Computed values

Calculations on gaseous YCl2(OMe) (name: dichloro(methoxo)yttrium) with ωB97M-V//ωB97X-D3(BJ) yield a Y 5s share of the extra electron's orbital in the relaxed anion of 46 %, a Y 4d share of the extra electron's orbital in the relaxed anion of 26 %, a share of the extra electron's orbital in the relaxed anion that lies outside the free atoms' occupied shells of 25 % and a root-mean-square radius of the extra electron's orbital in the relaxed anion of 2.3 Å.
With ωB97M-V//ωB97X-D3(BJ), we obtain for gaseous YCl2 (name: yttrium dichloride) a Y 5s share of the extra electron's orbital in the relaxed anion of 70 %, a Y 4d share of the extra electron's orbital in the relaxed anion of 23 %, a share of the extra electron's orbital in the relaxed anion that lies outside the free atoms' occupied shells of 7 % and a root-mean-square radius of the extra electron's orbital in the relaxed anion of 2.4 Å.
Calculations on gaseous YMe3 (name: trimethylyttrium) with ωB97M-V//ωB97X-D3(BJ) yield a Y 5s share of the extra electron's orbital in the relaxed anion of 38 %, a Y 4d share of the extra electron's orbital in the relaxed anion of 21 %, a C 2p share of the extra electron's orbital in the relaxed anion of 5 %, a share of the extra electron's orbital in the relaxed anion that lies outside the free atoms' occupied shells of 33 % and a root-mean-square radius of the extra electron's orbital in the relaxed anion of 2.8 Å.
Calculations on gaseous YH3 (name: yttrium trihydride) with ωB97M-V//ωB97X-D3(BJ) yield a Y 5s share of the extra electron's orbital in the relaxed anion of 28 %, a Y 4d share of the extra electron's orbital in the relaxed anion of 28 %, a H 1s share of the extra electron's orbital in the relaxed anion of 7 %, a share of the extra electron's orbital in the relaxed anion that lies outside the free atoms' occupied shells of 37 % and a root-mean-square radius of the extra electron's orbital in the relaxed anion of 2.5 Å.
With ωB97M-V//ωB97X-D3(BJ), we obtain for gaseous YMeCl2 (name: dichloro(methyl)yttrium) a Y 5s share of the extra electron's orbital in the relaxed anion of 42 %, a Y 4d share of the extra electron's orbital in the relaxed anion of 30 %, a share of the extra electron's orbital in the relaxed anion that lies outside the free atoms' occupied shells of 24 % and a root-mean-square radius of the extra electron's orbital in the relaxed anion of 2.3 Å.
Calculations on gaseous Y(tBu)Cl2 (name: (tert-butyl)dichloroyttrium) with ωB97M-V//ωB97X-D3(BJ) yield a Y 5s share of the extra electron's orbital in the relaxed anion of 41 %, a Y 4d share of the extra electron's orbital in the relaxed anion of 30 %, a share of the extra electron's orbital in the relaxed anion that lies outside the free atoms' occupied shells of 23 % and a root-mean-square radius of the extra electron's orbital in the relaxed anion of 2.3 Å.
Calculations on gaseous YH2 (name: yttrium dihydride) with ωB97M-V//ωB97X-D3(BJ) yield a Y 5s share of the extra electron's orbital in the relaxed anion of 52 %, a Y 4d share of the extra electron's orbital in the relaxed anion of 20 %, a H 1s share of the extra electron's orbital in the relaxed anion of 8 %, a share of the extra electron's orbital in the relaxed anion that lies outside the free atoms' occupied shells of 21 % and a root-mean-square radius of the extra electron's orbital in the relaxed anion of 2.6 Å.
Calculations on gaseous YCl2Br (name: bromodichloroyttrium) with ωB97M-V//ωB97X-D3(BJ) yield a Y 5s share of the extra electron's orbital in the relaxed anion of 42 %, a Y 4d share of the extra electron's orbital in the relaxed anion of 39 %, a share of the extra electron's orbital in the relaxed anion that lies outside the free atoms' occupied shells of 18 % and a root-mean-square radius of the extra electron's orbital in the relaxed anion of 2.1 Å.